Calculations on an S atom (bonded to 2 C, and to Co of the surface) of intact adsorbed thiophene on bare Co(0001) (coverage 1.19 per nm²) with r2SCAN ΔSCF on r2SCAN+rVV10 geometries (remark: its lab check passed, but had no case like this; at best metastable, as a reacted form is lower) yield a S 2p3/2 binding energy (referenced to the Fermi level, calibrated to one measured line) of 163.45 eV.

With GGA-PBEsol, we obtain for the band of the symmetric Ge-Si stretch of SiH2 bonded to two Ge (one mode per cell) at the reacting site before the step SiH2* → SiH* + H* (bridging neighbouring atoms of two dimers in one row (Ge and Ge)) on otherwise adsorbate-free Si(001)(2×1) (cell area 2.4 nm²) a d_avg of the bonds involved in the stretching mode of 2.444 Å.

With r²SCAN, we obtain for an O vacancy plus F close to the interface between Al2O3 and the (0001) face of Al0.25Ga0.75N (interface 2 between Al0.25Ga0.75N (N face, (000-1)) and amorphous Al2O3, 1.1 Å into the Al2O3) (remark: one site in one model; the defect moves or rebonds away from this site; not checked against measurements) an E_pass (vs. F2 molecules, EF at Al0.25Ga0.75N midgap, exothermic if negative) of -5.90 eV and a passivation energy ΔE_pass with HF as precursor and 1/2 H2 as by-product (negative = exothermic), EF at midgap of Al0.25Ga0.75N of -3.08 eV.

With PBEsol ΔSCF on r2SCAN+rVV10 geometries, we obtain for a surface O atom (bonded to Si, and to Zr of the adsorbate; 0.4 Å below the adsorbate-free surface's top heavy atom) beside the adsorbed product of the step O-Zr(NMe2)3* + H → O-Zr(NMe2)2(NMeCH2)* + H2 (earlier: Zr(NMe2)4 binds at O-H and loses NMe2 as HNMe2) on SiO2(101) (α-cristobalite, single SiOH: 4.9 nm⁻²) (coverage = 0.61/nm2) (remark: its lab check passed, but had no case like this; the product may have lower forms) an EB(O 1s) (adsorbate-free surface E_vac = 0, calibrated to one experimental line) of 536.20 eV and an O 1s BE shift from the substrate signal of -1.74 eV.

With HSE, we obtain for a Si-for-Y substitution (SiY) in bixbyite yttrium oxide (charge +2, spin 1/2, on the Y site with 6 O at a mean 2.28 Å, about C1 symmetry, nucleus: O with 1 Si at 1.68 Å and 3 Y at 2.48 to 2.78 Å, 2.75 Å from the atom with the most spin) an isotropic hyperfine interaction with the oxygen-17 nucleus of -7.71 MHz, an A_dip(¹⁷O) (A∥ = A_iso + 2A_dip) of -9.70 MHz, an oxygen-17 quadrupole coupling constant (QCC) of -3.83 MHz, an asymmetry parameter η of 0.27, a net unpaired spin inside the atomic Voronoi polyhedron of 0.053 electrons and a site-projected net spin of s character (PAW sphere) of 0.001 electrons.

With HSE06 (relaxed in HSE06), we obtain for interstitial H in amorphous In-Si oxide (In:Si = 14:1) (152-atom sample no. 6, Fermi level at the conduction band minimum, against ½H2) (remark: a learned potential made the glass; not checked against measurements; the trap may ionise in a larger cell; includes a lasting rearrangement of the glass) an E_form at the most stable site (OH beside 2 trapped e⁻, q = -1) of 0.35 eV.

Calculations on S/CoSi2(111) (Si-Co-Si trilayer termination) at 0.9 S nm⁻², from the clean surface (1.10 nm² surface cell) with r2SCAN+rVV10 (remark: from a provisional projection) yield a ⟨ICOHP⟩ of intact Si–Co back bonds, before modification, surface Si sites taking up 1 added S of -2.43 eV and a mean ICOHP of the intact Si–Co back bonds after modification, for surface Si bonded to 1 added S of -2.05 eV.

With PW6B95-D3(BJ)//ωB97X-D3(BJ), we obtain for the gas-phase protolysis Ru(MeCp)2 + HCOOH → Ru(HCOO)(MeCp) + MeCpH (MeCpH: 1-methylcyclopentadiene) (remark: the same calculation in ωB97M-V missed its lab check on transition metals' reaction enthalpies) a molar reaction enthalpy ΔrH at T = 298 K of 197.3 kJ mol⁻¹.

With RPBE, we obtain for an O vacancy near the interface of orthorhombic Hf0.5Zr0.5O2(100) on amorphous Al2O3 (2.3 Å into the amorphous Al2O3 from interface 1, total charge 0, reaction: the O vacancy + H2 → 2 H on its cations) (remark: one path at one site in one model; not checked against measurements) a formation energy of the initial state from the neutral site and gas-phase H2 of 1.04 eV, an apparent reaction barrier measured from the isolated neutral site and gaseous H2 of 1.88 eV and a final-state energy on the reaction path, measured from the unreacted neutral site and isolated H2 of -0.05 eV.

Calculations on the gas-phase reaction TiCpCl3 → TiCpCl2 + Cl with a collision-limit estimate on r2SCAN-D4//PBE0-D3(BJ) (remark: not checked against measurements) yield a log10 of the upper limit to the high-pressure-limit rate constant (s⁻¹) at 200 °C of -24.3, a log10 of the upper limit to the high-pressure-limit rate constant (s⁻¹) at 300 °C of -17.1 and a log10 of the upper limit to the high-pressure-limit rate constant (s⁻¹) at 400 °C of -12.1.

With GGA-PBEsol, we obtain for Nb hopping along the Ir/TiN coincidence interface (Ir(111) ∥ TiN(111), Ti-terminated) (16:13 coincidence cell, rotation angle 13.9°, TiN strained by 0.8% and 0.8%) (remark: the same calculation in r2SCAN missed its lab check; an idealized interface) a substitutional niobium energy relative to the most stable niobium state there of 0.00 eV.

With RPBE on rescaled r2SCAN geometries, we obtain for the substitutional Zn-Cl pair (both on Cu sites) in copper (Cu) in Fm-3m, #225 (separated by 2.87 Å, their lattice sites by 2.53 Å, 4 host atoms adjacent to both, 108-site supercell) (remark: the same calculation in r2SCAN missed its lab check on indium's pairs in Cu and Ag) an Eb (positive if bound) of 0.021 eV.

Calculations on an In atom (bonded to 6 O at 2.15 to 2.30 Å) in a-In2O3 (quenched sample no. 5, free of defects) with r²SCAN (remark: such values missed their lab check, which had only other elements; a learned potential made the glass) yield a ¹¹⁵In NMR quadrupolar coupling parameter C_Q of -89 MHz and an electric field gradient asymmetry parameter of 0.76.

Calculations on the band of the symmetric C-H stretch of CH3 bonded to Si (3 modes per cell) at the reacting site after the step SiMe3(NMe2) → SiMe3* + NMe2* on Mo(110) covered by half a monolayer of O in 3-fold hollow sites with (2×1) periodicity (cell area 1.1 nm²) with GGA-PBEsol (remark: the product may have lower forms) yield a d_avg of the bonds involved in the stretching mode of 1.104 Å.

With transition-state theory with Eckart tunneling on PW6B95-D3(BJ)//ωB97X-D3(BJ), we obtain for the reaction of Ti(CH3CH(CH3)O)4 with Si2H6 in the gas phase to give TiH(CH3CH(CH3)O)3 and CH3CH(CH3)OSiH2SiH3 (remark: not checked against measurements) a log10(k∞/cm³ molecule⁻¹ s⁻¹) at 100 °C of -21.9, a log10(k∞/cm³ molecule⁻¹ s⁻¹) at 200 °C of -20.7, a log10(k∞/cm³ molecule⁻¹ s⁻¹) at 300 °C of -19.8 and a log10(k∞/cm³ molecule⁻¹ s⁻¹) at 400 °C of -19.2.

With r2SCAN+rVV10, we obtain for the reaction Si-CH3 + HBr → Si-Br + CH4 of one molecule with one Si-CH3 bond in a-SiC:H with 42 at.% H (modeled as Si40C44H60) (one 1.89-Å bond chosen as typical, the Si under attack bonded to 4 C, the departing C to 3 H and 1 Si at 111°, 111° and 112° to that bond, before the molecule approaches) (remark: the glass is a bond-switching model) a q_Bader(attacked Si) of 2.72 e and a q_Bader(leaving C) of -0.70 e.